Simulation summary

Calculations on an O atom (in a molecule with no bond to the surface; bonded to C; accepting an H bond from N) of intact adsorbed HCOOH on β-Si3N4(0001) with 6.0 NH2 and 6.0 NH per nm² (coverage 0.67 per nm²) with HSE06 ΔSCF on r2SCAN+rVV10 geometries (remark: not checked against measurements) yield a core-level O 1s binding-energy shift (relative to O bonded to C in gaseous HCOOH) of -2.61 eV.
With r2SCAN+rVV10, we obtain for the reaction O-H* + Ru(PhEt)(Et-chd) → O-Ru(PhEt)(Et-chd·H)* (Ru(PhEt)(Et-chd) = (1-ethyl-1,4-cyclohexadiene)(ethylbenzene)ruthenium) at a full inhibitor layer of acetic acid (bound by AcOH + OH* → C2H3O2* + H2O; 3.4 per nm²) on amorphous SiO2 with 4.1 OH per nm² (1.45 nm² cell) (remark: not checked against measurements; a spectator ligand has slipped on or left its metal; an unconfirmed saddle; one patch of a glass that a learned potential made; the slab has a lower form) a transition-state energy (relative to the separated reactants) of 1.91 eV, an activation barrier (from the adsorbed state) of 2.73 eV and a shift of the transition-state energy by the inhibitor (inhibited less uninhibited surface, each at its best site) of 2.71 eV.
With ωB97M(2)//PBE0-D3(BJ), we obtain for the gas-phase reaction WBr4 + NH3 → WBr3(NH2) + HBr (remark: not checked against measurements; the barrier from the reactants' complex may be much higher) an activation enthalpy at 298 K (one step, from separated reactants) of 57.4 kJ/mol.
Calculations on the 4H polytype of SiC (P6₃mc) in which arsenic occupies 1.56% of the carbon sites (7.6×10²⁰ dopants per cm³) (periodic array of neutral dopants, site beside 4 Si (hexagonal), at the undoped r2SCAN lattice, a competing form, moved to the site beside 4 Si (quasi-cubic), site symmetry 3m) with DFT (r2SCAN) (remark: not checked against measurements) yield an energy relative to the preferred form with site symmetry 3m of 0.02 eV, a mean nearest-neighbor distance of As of 2.199 Å, a shortest nearest-neighbor distance of As of 2.199 Å, a longest nearest-neighbor distance of As of 2.200 Å and a displacement of As from the lattice site of 0.02 Å.
Calculations on Ta3B4 (space group Immm) (crystal structure from r²SCAN, cell edges a, b, c in order of increasing length) with r2SCAN+SOC yield a mean Fermi velocity of 7.65 ×10⁵ m/s.
With HSE06 ΔSCF on r2SCAN geometries, we obtain for an O atom (neighbours Ga at 1.86 Å (which has 4 O), Zn at 2.01 Å (4 O), Zn at 2.01 Å (4 O), Zn at 2.18 Å (4 O); 2.73 Å from the defect) at an O vacancy (charge +2; the missing O was bonded to 4 Zn; nearest metals Zn at 2.1 Å, Zn at 2.4 Å, Zn at 2.5 Å, Zn at 2.9 Å and Ga at 3.0 Å) in amorphous Ga-Zn oxide (Ga:Zn = 1:2) (remark: not checked against measurements; a learned potential made the glass; includes a lasting rearrangement of the glass; without the cell's charged background, about 0.2 eV higher per unit of positive charge) a core-level O 1s binding-energy shift (relative to its element's mean in the defect-free film) of 0.25 eV.
With scalar-relativistic r2SCAN, we obtain for the isolated neutral Cr–Ta diatomic system (lowest electronic state found, relative to the separated-atom limit) (remark: not checked against measurements) an interaction energy (0.3 Å apart) of 9699.2 eV, an interaction energy (0.35 Å apart) of 6451.9 eV, an interaction energy (0.4 Å apart) of 4380.1 eV, an interaction energy (0.45 Å apart) of 3041.8 eV, an interaction energy (0.5 Å apart) of 2168.4 eV and an interaction energy (0.6 Å apart) of 1169.9 eV.
Calculations on the sublimation 1/2 In2(OtBu)6(s) → InC12H27O3(g) (molecular crystal, space group P-1, 1 formula unit per primitive cell, an ordered model of a disordered crystal) with rev-vdW-DF2 (remark: this method missed its lab check on differences between like compounds) yield a change in zero-point energy on sublimation of -4.0 kJ/mol.
With TASK on r2SCAN geometries, we obtain for SiGe (F-43m) with In on 0.926% of the Ge sites (2.2×10²⁰ cm⁻³) (ordered alloy, periodic array of neutral dopants, at the undoped r2SCAN lattice, no spin-orbit coupling) (remark: the same calculation in HSE06 missed its lab check) a computed change in the band gap (undoped host with as many holes in jellium) of 0.005 eV, an optical effective mass (undoped host with as many holes in jellium) of 0.264 m_e and a unscreened plasma energy (undoped host with as many holes in jellium) of 1.06 eV.
Calculations on the gas-phase dissociation SiMe2(nBu) → SiMe2 + nBu with PBE0-D3(BJ)//ωB97X-D3(BJ) (remark: not checked against measurements) yield a bond dissociation energy at 0 K of 2.66 eV.
With LAK on r2SCAN geometries, we obtain for an O atom (bonded to 1 In, 1 Ga and 2 Zn; 3.49 Å from the defect) at interstitial H (charge -1; as a hydroxyl; nearest metals Ga at 2.4 Å, In at 2.7 Å, In at 2.8 Å, Zn at 3.0 Å and In at 3.0 Å) in amorphous In-Ga-Zn-O (In:Ga:Zn = 1:1:2) (remark: such values missed their lab check; a learned potential made the glass; it may ionize in a larger cell; metals trap two of the electrons, and in HSE06 such forms are almost never as stable as charge +1; includes a lasting rearrangement of the glass) a quadrupole coupling C_Q of ¹⁷O of -1.42 MHz.
Calculations on the ligand redistribution SiBr4(g) + Al(CH3)2Cl(g) → SiBr3Cl(g) + Al(CH3)2Br(g) with ωB97M-V//ωB97X-D3(BJ) yield a Eckart tunneling factor at the highest transition state (100 °C) of 1, a Eckart tunneling factor at the highest transition state (200 °C) of 1, a Eckart tunneling factor at the highest transition state (300 °C) of 1 and a Eckart tunneling factor at the highest transition state (400 °C) of 1.
Calculations on Ru(Me-amd)2(CO)2 adsorbed on Al-terminated RuAl(100) (Me-amd: N,N'-dimethylacetamidinate) with optB88-vdW//rev-vdW-DF2 (remark: the same calculation in rev-vdW-DF2 missed its lab check on binding energies) yield a harmonic free energy of adsorption at 10 Pa (200 °C) of -0.66 eV, a harmonic free energy of adsorption at 10 Pa (300 °C) of -0.29 eV and a harmonic free energy of adsorption at 10 Pa (400 °C) of 0.08 eV.
With r2SCAN+rVV10//rev-vdW-DF2, we obtain for the reaction Ni(cyclo[C(CHCH3)CHCHCHCH])(EtCp)* → Ni(EtCp)* + cyclo[C(CHCH3)CHCHCHCH]* on Ni/Si-terminated NiSi(111) (remark: the same calculation in rev-vdW-DF2 missed its lab check; the barrier may be far too high, as the path may not begin at the reactant's lowest pose) an activation barrier from the adsorbed reactant of 0.67 eV.
Calculations on bis(ethylcyclopentadienyl)ruthenium adsorbed on a full inhibitor layer of acetic acid (bound by AcOH + OH* → C2H3O2* + H2O; 5.6 per nm²) on Cu2O(100) with 5.6 bridging OH/nm² (model of native copper oxide) (surface cell area 1.43 nm², p = 10 Pa) with transition-state theory on r2SCAN+rVV10 (remark: not checked against measurements; with estimated vibrations) yield a log10 of the equilibrium fractional coverage by the intact molecule, ignoring reactions (250 °C) of -9.0.
With transition-state theory on rev-vdW-DF2//r2SCAN+rVV10, we obtain for trimethylamine adsorbed on clean W(110) (surface cell area 1.13 nm², p = 10 Pa) (remark: this method missed its lab check on desorption) a log10 of the equilibrium fractional coverage by the intact molecule, ignoring reactions (250 °C) of -1.7.
With ωB97M-V/SMD//B3LYP-D4, we obtain for the aqueous cleavage of the Si-Ge bond of Si(GeH3)3-GeH3 (a cluster model of SiGe) by HF (3 further explicit waters, etchant at 1 mol/L, associative path) (remark: this method missed its lab check) a Gibbs energy of the reactant complex relative to the separated reactants (25 °C) of 27.3 kJ/mol, a Gibbs energy of the first transition state relative to the separated reactants (Si-F forms and 2 H transfers, 25 °C) of 103.1 kJ/mol, a Gibbs energy of the first intermediate relative to the separated reactants (adduct, 25 °C) of 90.4 kJ/mol, a Gibbs energy of the second intermediate relative to the separated reactants (with the bond broken and a new group on the center, 25 °C) of 107.6 kJ/mol, a Gibbs energy of the third transition state relative to the separated reactants (2 H transfers, 25 °C) of 112.3 kJ/mol and a Gibbs energy of the product complex relative to the separated reactants (25 °C) of -18.3 kJ/mol.
Calculations on gaseous MgCl(OEt) (name: chloro(ethoxo)magnesium) with PBE0-D3(BJ)//ωB97X-D3(BJ) (remark: not checked against measurements) yield a vertical ionization energy of 9.56 eV, an adiabatic ionization energy of 9.08 eV, a vertical electron affinity of 0.29 eV, an adiabatic electron affinity of 0.84 eV and an anion vertical detachment energy of 1.72 eV.
With DD-PBE0 on HSE06 geometries, we obtain for Ga_N in GaN (charge +2, spin 1, about C3v symmetry, nucleus: N with 4 Ga at 1.92 to 1.95 Å, 6.41 Å from the atom with the most spin, mean of 6 alike) (remark: the sign means little, as η is near 1) a quadrupole coupling eQVzz/h of ¹⁴N of -0.16 MHz.
With rev-vdW-DF2, we obtain for solid Hf2(dmap)2(OiPr)6 (disordered molecular solid treated as ordered, P-1 symmetry, primitive cell of 2 formula units, packing assumed from the corresponding zirconium compound) a mean Hf-O bond length of 2.090 Å, a mean Hf-N bond length of 2.510 Å, a mean bridged Hf-Hf distance of 3.256 Å, a shortest intermolecular H-H contact of 2.06 Å, a shortest intermolecular C-H contact of 2.88 Å and a shortest intermolecular C-C contact of 3.65 Å.
With LC-ωPBE-D3(BJ)/SMD//B3LYP-D4, we obtain for the aqueous-phase reaction of SiH3–OSiH3 (HSQ cluster model) with HF plus H3O⁺ that breaks the Si–O bond (3 more waters included explicitly, 1 mol dm⁻³ etchant with its components already associated, proceeds associatively, not by the lowest path found) (remark: this method missed its lab check; rough, as a constrained structure stands in for a saddle) a Gibbs energy barrier at 25 °C (largest rise from the reactants or any minimum reached first) of 61.5 kJ/mol.
Calculations on an O atom (bonded to 1 In and 2 Ga; 2.57 Å from the defect) at an O vacancy (charge +2; the missing O was bonded to 1 In and 2 Ga; nearest metals In at 2.1 Å, Ga at 2.3 Å, Ga at 2.5 Å, Ga at 2.6 Å and Ga at 3.5 Å) in amorphous In-Ga-Zn-O (In:Ga:Zn = 2:3:1) with HSE06 on r2SCAN geometries (remark: such values missed their lab check; a learned potential made the glass) yield a quadrupole coupling C_Q of ¹⁷O of 4.52 MHz.
Calculations on gaseous PtMe2⁺ (doublet, cation of: dimethylplatinum) with ωB97X-D3(BJ) yield a zero-point energy of 1.974 eV.
With DFT (r2SCAN), we obtain for the H_i-Y_Zr associate in ordered Hf0.5Zr0.5O2 (space group Pc) (polar orthorhombic phase, Hf and Zr in alternate (001) planes, charge -2, C1 symmetry, local vibrational mode: the 2nd highest of 3) a harmonic wavenumber of 1236 cm-1, a harmonic wavenumber (96-site cell, one k-point) of 1254 cm-1 and a harmonic wavenumber (D in place of the defect's H) of 898 cm-1.
Calculations on a Zn atom (bonded to 5 O; to 4 O without the defect; 3.56 Å from the defect) at an O vacancy holding two H (charge 0; as two H on metals; the missing O was bonded to 1 In, 1 Ga and 2 Zn; nearest metals Zn at 1.9 Å, Ga at 1.9 Å, Zn at 2.2 Å, In at 2.8 Å and Ga at 3.4 Å) in amorphous In-Ga-Zn-O (In:Ga:Zn = 3:1:2) with DFT (r2SCAN) (remark: not checked against measurements; a learned potential made the glass; with the core hole its sign may differ) yield an initial-state Zn 1s binding-energy shift (relative to its element's mean in the defect-free film) of -0.71 eV and an initial-state Zn 1s binding-energy shift (relative to the same atom without the defect) of -0.63 eV.
With RPA@PBEsol//r2SCAN+rVV10, we obtain for EtOH adsorbed on bare Cu(111) (coverage 1.14 per nm², intact) (remark: this method missed its lab check) an adsorption energy (negative if bound) of -0.34 eV.
With HSE06-D3(BJ)//r2SCAN+rVV10, we obtain for the reaction O-H* + HfI4 → O-HfI3* + HI (first ligand exchange) on OH-terminated α-Al2O3(0001) with a bridging-OH coverage of 15.3 per nm² (lateral cell area of 1.37 nm²) (remark: not checked against measurements) a reaction energy (from the separated reactants to the separated products) of -1.92 eV, a reaction energy (from the separated reactants to the separated products, at the best site found) of -2.52 eV, a reaction energy (from the separated reactants to the adsorbed products, before desorption) of -2.46 eV and a desorption energy of the gaseous product of 0.54 eV.
Calculations on the etch step (*Si)3SiBr + H2O(g) → (*Si)2SiBr(OH) + *SiH (H2O breaking the Si-Si back bond) on Si(111), with one Br on each top Si atom (1.15 nm² cell) with HSE06-D3(BJ)//r2SCAN+rVV10 (remark: r2SCAN+rVV10 missed its lab check on barriers; a higher saddle may lie on the way) yield an activation barrier (from the adsorbed state) of 2.83 eV, a transition-state energy (relative to the separated reactants) of 2.76 eV, a reverse barrier of 1.91 eV and an overall barrier (largest rise from any state to a later one) of 2.83 eV.
Calculations on the gas-phase reaction Ru(PhEt)(chd) → Ru(chd) + PhEt (PhEt: ethylbenzene, chd: 1,3-cyclohexadiene) with a collision-limit estimate on PBE0-D3(BJ) (remark: not checked against measurements) yield a log10 of an upper bound on the high-pressure rate constant in s⁻¹ (200 °C) of -13.6, a log10 of an upper bound on the high-pressure rate constant in s⁻¹ (300 °C) of -7.8 and a log10 of an upper bound on the high-pressure rate constant in s⁻¹ (400 °C) of -3.7.
With r2SCAN on r2SCAN+rVV10 geometries, we obtain for one H2O molecule in glassy Ga2O3 (lowest-energy interstitial site of one cell, centre 1.92 Å from the nearest pristine host atom, shortest contact with the host H···O 1.38 Å) (remark: not checked against measurements; a learned potential made the glass; for the intact gas, which may also react with the glass) a solution energy (from the free gas, negative if bound) of -0.72 eV.
Calculations on the gas-phase dissociative ionization e⁻ + GeCl3(OiPr) → GeCl2(OiPr) + Cl⁺ + 2 e⁻ with PBE0-D3(BJ)//ωB97X-D3(BJ) (remark: not checked against measurements) yield a thermochemical threshold energy at 0 K of 16.78 eV.
Calculations on La4Si4I3 (space group C2/m) (crystal structure from r²SCAN, cell edges b, c, a in order of increasing length) with LAK + Boltzmann transport with a constant mean free path (remark: the same calculation in r2SCAN missed its lab check; without dispersion, so weakly bound layers or chains may lie too far apart; may not be converged; so anisotropic that a polycrystal's value can lie far from the mean; numerically unsure, as it hardly conducts in one direction) yield an ordinary weak-field Hall coefficient at 295 K (negative if electron-like) (averaged over directions) of 2.87 ×10⁻¹⁰ m³/C.